Calculated properties

Crystal  Case  Functional  Remark  Zero-point correction to the activation barrier (from the adsorbed state) [eV]  Zero-point correction to the transition-state energy (relative to the separated reactants) [eV]  Zero-point correction to the adsorption energy before reaction [eV]  Zero-point correction to the reaction energy (from the separated reactants to the product) [eV]
amorphous SiO₂ (1.4 free OH per nm²)  ligand transfer O* + CF4 → O-CF3* + F*, which hands F to a top Si atom (originally bonded to 4 O), 1.45 nm² cell  r2SCAN+rVV10  one patch of a glass that a learned potential made; the site is in a strained three-membered ring; the surface is metastable, as it has a lower form  -0.01  0.02  0.03  0.04